According to ωB97M-V/SMD//B3LYP-D4, water-solvated Hf(OH)3-NHHf(OH)3 (before the bond indicated by the dash is attacked) has a Wiberg bond order between the central Hf and the leaving N of 0.90, an intrinsic atomic orbital (IAO) charge on the Hf center of 1.81 e, a q_IAO(leaving N) of -1.08 e, a HOMO level of -9.522 eV and a LUMO energy (may be a diffuse state) of 0.523 eV.
At the RPBE-D3//r²SCAN+rVV10 level, As(NMe2)3 adsorbed on α-cristobalite SiO2(101) with 4.9 single silanols per nm² (associative (non-dissociative) adsorption at 0.61 nm⁻²) (remark: the same calculation in r2SCAN+rVV10 missed its lab check) shows an E_ad (negative values indicate attraction to the surface) of -0.94 eV.
According to r²SCAN + SOC + a Boltzmann size-effect model, LiPd2Sn in Fm-3m, no. 225 (orientation-averaged, single crystal, diffuse surface scattering (p = 0)) (remark: not checked against measurements; its bulk resistivity comes from a calculation that missed its lab check; the phonons aren't converged; the lattice has imaginary phonons at 295 K in one or more functionals) has a thin-film resistivity at 295 K and 5 nm thickness of 17.8 uOhm cm, a thin-film resistivity at 295 K and 10 nm thickness of 13.8 uOhm cm, a thin-film resistivity at 295 K and 20 nm thickness of 11.5 uOhm cm and a thin-film resistivity at 295 K and 50 nm thickness of 10.1 uOhm cm.
According to PBEsol on HSE06 geometries, Zn on a lattice site neighboring Zn on a lattice site (ZnSi–ZnSi) in Si-I (charge -1, spin 1/2, about C2h symmetry, nucleus: Si with 4 Si at 2.35 to 2.36 Å, 3.81 Å from the atom with the most spin, mean of 4 alike) (remark: probably depends on the cell's size; the isotropic part lacks core polarization) has a Fermi-contact hyperfine coupling a for silicon-29 of -4.90 MHz and a ²⁹Si anisotropic hyperfine parameter b (with A∥ = a + 2b) of -2.30 MHz.
According to HSE06, the Ga vacancy (VGa) in beta-Ga2O3 (charge -1, spin 1, on the Ga site with 4 O at a mean 1.84 Å, about C2h symmetry, nucleus: Ga with 6 O at 1.93 to 2.10 Å, 3.47 Å from the atom with the most spin, mean of 2 alike) has a nuclear quadrupole coupling constant (NQCC) of gallium-69 of 12.8 MHz, a nuclear quadrupole coupling asymmetry η of 0.12 and a spin density integrated over the atom's Voronoi cell of -0.001 electrons.
At the RPBE level, an O vacancy near the interface of amorphous Al2O3 on bixbyite In2O3(001) (0.1 Å into the bixbyite In2O3 from interface 2, total charge 0, reaction: the O vacancy + H2 → 2 H on its cations) (remark: one path at one site in one model; may include a change elsewhere in the stack; more than one step, with one saddle converged; not checked against measurements) shows an activation barrier in the forward direction of 0.65 eV and an E_TS − E_FS of 1.37 eV.
According to r²SCAN on r²SCAN+rVV10 geometries, a surface N atom (bonded to H and 2 Si, and to B of the adsorbate; donating an H bond to N; 1.0 Å below the adsorbate-free surface's top heavy atom) beside intact adsorbed BCl3 on amorphous Si3N4 with NH2 and NH surface densities of 4.3 and 4.3 nm⁻², respectively (0.86 nm⁻² coverage) (remark: one small patch, and a learned potential made the glass; the surface is metastable, as it has a lower form) has a Q_Bader of N (ground state) of -2.04 e and a QTAIM charge of N in the presence of the core hole, including the hole's charge of -1.66 e.
According to r²SCAN ΔSCF on r²SCAN+rVV10 geometries, a surface O atom (bonded to 2 Hf, and to Hf of the adsorbate; 0.7 Å below the adsorbate-free surface's top heavy atom) beside the adsorbed product of the step (O)2Hf(C5H5)(NMe2)* + H2O → (O)2Hf(C5H5)(OH)* + HNMe2 (earlier: HfCp(NMe2)3 binds at O-H and loses NMe2 as HNMe2, then the grafted group loses NMe2 as HNMe2 to another O-H) on hydroxylated monoclinic HfO2(-111) surface (2.3 terminal OH/nm², 2.3 bridging OH/nm²) (0.76 nm⁻² coverage) (remark: its lab check passed, but had no case like this; the product may have lower forms) has an O 1s binding energy (referenced to the vacuum level of the adsorbate-free surface, calibrated to one measured line) of 535.11 eV, an O 1s relative binding energy (substrate line set to zero) of -0.10 eV, an O 1s core-level shift excluding final-state screening, relative to the same line of the substrate of -0.18 eV and a relaxation contribution to the O 1s chemical shift with respect to the substrate peak of 0.08 eV.
According to HISS, an N vacancy near the interface of SiO2 on polar GaN surfaces (1.3 Å into GaN from interface 1, Ga-polarity (0001) face of GaN touching SiO2, 4 bonds to Ga) (remark: one site in one model; a metastable level in HSE06; the defect moves or rebonds away from this site; includes a wider rearrangement of the stack; not converged with the cell's size; the same calculation in HSE06 missed its lab check) has a thermodynamic charge-state transition energy (+3/+2) from the valence band top of GaN of 2.43 eV and a thermodynamic charge-state transition energy (+2/+1) from the valence band top of GaN of 2.13 eV.
According to r²SCAN+rVV10, the reaction PhSH → SPh* + H* (by S-H scission, with the H going to the surface's N; PhSH = benzenethiol) on bare TiN(100) (1.16 nm² cell) (remark: this method missed its lab check on barriers) has a ΔE‡ (from the adsorbed state) of 0.15 eV and an E_TS relative to the separated reactants of -1.05 eV.
According to HSE06 (relaxed in HSE06), oxygen interstitial (O_i) in a-In-Ga-Zn-O with In:Ga:Zn = 2:1:1 (site hosting a peroxo group at defect charge 0, one O bound to two In (2.25, 2.34 Å) and the other to three In (2.23, 2.29, 2.30 Å)) (remark: a learned potential made the glass; not checked against measurements, and a related check on crystals missed; the RPA puts such levels lower in energy; one site in one model) has an E_CBM - E(0/2-) of 0.74 eV.
According to PBE0-D3(BJ)//ωB97X-D3(BJ), the gas-phase ion-pair formation e⁻ + (CF3CO)2O → CF3C(O)OCO⁻ (as loosely held pieces) + CF3⁺ + e⁻ (parent molecule: trifluoroacetic anhydride) (remark: not checked against measurements) has a thermochemical threshold E_th(0 K) of 8.88 eV.
At the r²SCAN ΔSCF on r²SCAN+rVV10 geometries level, a surface Ru atom (bonded to 6 Al and 4 Ru, and to S of the adsorbate; 0.2 Å above the adsorbate-free surface's top heavy atom; one of 2 alike) beside reacted SF4 (split into FS (on Ru), F (on Al) and 2 × F (on Al and Ru)) on clean RuAl(110) (1.00 nm⁻² coverage) (remark: its lab check passed, but had no case like this; its calibration, in a metal, may not carry over; other products may be lower) shows a Ru 3d5/2 binding energy (referenced to the Fermi level, calibrated to one measured line) of 279.08 eV.
According to r²SCAN+rVV10, HNEt2 adsorbed on bare Mo(110) (coverage 0.89 per nm², intact) has a deformation energy of the substrate of 0.10 eV, a deformation energy of the adsorbate of 0.15 eV, an interaction energy of the deformed adsorbate and surface of -1.74 eV and a nonlocal dispersion component of E_ads of -0.49 eV.
At the PBE0-D3(BJ)/SMD//B3LYP-D4 level, the cleavage of the Si–O bond by aqueous F⁻ in the SiF3-OSiF3 cluster model of SiO2 (with 3 extra explicit water molecules and 1 M etchant, via an associative route) (remark: this method missed its lab check) shows a maximum Gibbs energy rise from the reactants or any minimum to a later transition state at 25 °C of 37.1 kJ/mol and a common logarithm of the transition-state theory (TST) rate per bond per second in 1 molar etchant at 25 °C of 6.3.
According to LAK ΔSCF on r²SCAN geometries, an In atom (with a share of the trapped electrons; neighbours O at 2.15, 2.15, 2.28, 2.40 and 2.59 Å; nearest metal In at 2.90 Å; 2.73 Å from the defect) at interstitial H (charge -1; as a hydroxyl; nearest metals In at 2.6 Å, In at 2.6 Å, In at 2.7 Å, Ga at 2.8 Å and In at 2.8 Å) in amorphous InGaZnO_x (In/Ga/Zn molar ratio 2/2/1) (remark: not checked against measurements; a learned potential made the glass; it may ionize in a larger cell; metals trap two of the electrons, and in HSE06 such forms are almost never as stable as charge +1; without the cell's charged background, about 0.2 eV higher per unit of positive charge) has a ΔBE(In 3d) relative to the In mean in the defect-free film of -0.94 eV.
At the r²SCAN level, an O atom (bonded to 3 Ga; 3.70 Å from the defect) at an O vacancy holding two H (charge 0; as two H on metals; the missing O was bonded to 2 Ga and 2 Zn; nearest metals Zn at 1.8 Å, Ga at 2.0 Å, Ga at 2.1 Å, Zn at 2.3 Å and Ga at 3.3 Å) in amorphous Ga-Zn mixed oxide with a molar Ga-to-Zn ratio of 5:1 (remark: such values missed their lab check; a learned potential made the glass; the sign means little, as η is near 1) shows a ¹⁷O NMR quadrupolar coupling parameter C_Q of 5.73 MHz and an asymmetry parameter of the nuclear quadrupole interaction of 0.91.
At the rev-vdW-DF2 level, NH adsorbed on NH-covered Ir(111) (initial coverage 5.8 per nm²) (1.03 nm² of surface per periodic cell) shows a net Bader charge of the adsorbate of -0.56 e, a work-function difference between the surface with and without the adsorbate of -0.32 eV and a top harmonic vibrational frequency of the adsorbed species of 3349 cm^-1.
At the transition-state theory on ωB97M-V//r²SCAN+rVV10 with a CCSD(T) cluster correction level, the etch step (*Ge)(*GeH)(*Si)SiH + HCl(g) → (*Ge)(*GeH)(*Si)SiCl + H2(g) (HCl replacing H) on Si0.5Ge0.5(100)-(2×1) slab with every dimer atom bonded to a single H (Si site, starting bonds (Å): H 1.49, Si 2.36, Ge 2.40, Ge 2.45, cell 1.22 nm²) (remark: r2SCAN+rVV10 missed its lab check on barriers; one random arrangement of the alloy) shows a log10 r (r in s⁻¹ per free site) from the gas phase at 1 Torr, 25 °C of -18.5, a log10 r (r in s⁻¹ per free site) from the gas phase at 1 Torr, 250 °C of -9.1, a log10 r (r in s⁻¹ per free site) from the gas phase at 1 Torr, 600 °C of -3.9, a lg(k/s⁻¹) at 25 °C, reactant already adsorbed of -12.0 and a lg(k/s⁻¹) at 250 °C, reactant already adsorbed of -1.5.
According to r²SCAN, an In atom (bonded to 5 O at 2.08 to 2.29 Å) (the lower in coupling of 2 such) in amorphous In-Ga-Zn oxide (In:Ga:Zn = 5:1:6) (defect-free, quenched sample 1) (remark: such values missed their lab check, which had only other elements; a learned potential made the glass) has an indium-115 quadrupolar coupling C_Q of -184 MHz and an asymmetry parameter of the nuclear quadrupole interaction of 0.45.
At the harmonic transition-state theory on optB88-vdW//rev-vdW-DF2 level, the elementary step CH3C(C)CH3* → CH3C(C)CH2* + H* on β-Mo2N(001) (Mo/N termination) (remark: the same calculation in rev-vdW-DF2 missed its lab check on barriers) shows a log10 k_f(200 °C) in s⁻¹ of 5.7, a log10 k_f(300 °C) in s⁻¹ of 6.9, a log10 k_f(400 °C) in s⁻¹ of 7.7 and a common logarithm of the rate constant of the back reaction in s⁻¹ per site, at 300 °C and unit coverages of 5.6.
According to r²SCAN, interstitial-site O at the 77° asymmetric boundary joining (9 -5 -4 -3) and (-3 8 -5 -7) grain surfaces in Ru (hcp) (site ranked 73 of 116 by stability with a machine-learned interatomic potential (1 = most stable), 1.09 solute atoms/nm²) (remark: not checked against measurements) has an energy of segregation from the most favorable bulk Ru site (negative for exothermic segregation) of -0.56 eV.
According to harmonic transition-state theory on optB88-vdW//rev-vdW-DF2, the formation of Ti(CH3)* and CH3* from Ti(CH3)2* on (021)-oriented C49-TiSi2 with silicon termination (axis convention a < c < b) (remark: the same calculation in rev-vdW-DF2 missed its lab check on barriers; the path may not begin at the reactant's pose; DFT didn't follow the whole path) has a common logarithm of the rate constant of the back reaction in s⁻¹ per site, at 300 °C and unit coverages of 6.7.
According to r²SCAN, Ga on Zn's site next to N on O's site in InGaZnO4 in P2/m (Ga and Zn ordered in rows, charge 0, on the O site with 2 Ga at 1.89 to 1.90 Å and 2 Zn at 1.99 to 2.34 Å, atom: O with 1 Ga at 2.00 Å and 3 In at 2.17 to 2.19 Å, 2.0 Å from the defect) has a QTAIM atomic charge of O in the ground state of -1.29 e and a change in O Bader charge relative to the perfect crystal of -0.01 e.
At the optB88-vdW//rev-vdW-DF2 level, CH3C(CH2)CH3/Mo5Si3(110) (Si-terminated) (remark: the same calculation in rev-vdW-DF2 missed its lab check) shows an adsorption energy, with more negative values meaning stronger binding of -1.37 eV and an energy of formation from CH4(g) and H2(g) of 1.90 eV.
According to DD-r²SCAN, a Ge self-interstitial (Ge(i)) in diamond-cubic Ge (μ_tot(q = +2) = 0 μB, μ_tot(q = +1) = 1 μB) (remark: one charge is never the lowest (negative U)) has an E(2+/+) - E_VBM of 0.62 eV and an E_CBM - E(2+/+) of 0.08 eV.
According to DD-r²SCAN, the Zn vacancy (VZn) in zincite (ZnO) (μ_tot(q = +1) = 3 μB, μ_tot(q = 0) = 2 μB) (remark: the carrier changes its orbital on the way; such barriers missed their lab check, and real ones can be far lower) has a Marcus barrier for electron capture in charge state +1 of 0.80 eV and a Marcus hole-capture barrier, q = 0 of 0.00 eV.
According to r²SCAN+rVV10, the reaction Si-CH3 + H2 → Si-H + CH4 of one molecule with one Si-CH3 bond in low-k organosilicate glass (SiCOH) with a 2:3 CH3:Si ratio (Si27C18O45H54 supercell) (attack at the Si of one SiO3C1 unit, 1.83 Å bond picked for low saddle-point energy, leaving C attached to 3 H and 1 Si at 110°, 111° and 113° to this bond) (remark: barely checked against measurements; the glass is a bond-switching model; other bonds change too; probably about 0.2 eV too low, to judge by coupled cluster on molecules) has an energy of the transition state with respect to the separated reactants (free molecule and glass) of 2.80 eV and an activation energy relative to the molecule's lowest-energy state next to the bond of 2.84 eV.
According to PBE0-D3(BJ), gaseous Sc(nacnac)3 (nacnac: N,N'-dimethyl-2,4-pentanediiminato) has a shortest Sc-N distance, centre to ligand of 2.189 angstrom, a longest center-to-ligand Sc-N distance of 2.237 angstrom, an IAO partial charge of the central Sc atom of 1.37 e and a central-atom Sc charge from Bader charge analysis of 2.10 e.
According to PBEsol ΔSCF on r²SCAN+rVV10 geometries, a Cl atom (bonded to Al of the surface) of reacted NbCl5 (split into Cl4Nb (on Al and O) and Cl (on Al)) on pristine α-Al2O3(0001) (0.73 nm⁻² coverage) (remark: not checked against measurements; other products may be lower) has a Cl 2p3/2 core-level shift vs. the mean of the non-equivalent Nb-bonded Cl sites in gaseous NbCl5 of -2.78 eV.
At the rev-vdW-DF2 level, AlCl3 adsorbed on the bare (111) facet of Cu (associative (non-dissociative) adsorption at 1.14 nm⁻²) (remark: the same calculation in r2SCAN+rVV10 missed its lab check; counts from the monomer, though the vapour can be largely dimers) shows an E_ad (negative values indicate attraction to the surface) of -1.29 eV.
At the G₀W₀@r²SCAN + r²SCAN+rVV10 relaxation energies level, a Si-for-Zn substitution (SiZn) in ZnTe in F-43m, no. 216 (remark: spin-orbit coupling matters here, and is left out; a charge may not be stable; not converged with the cell's size; not checked against measurements) shows an E(2+/+) - E_VBM of 1.07 eV.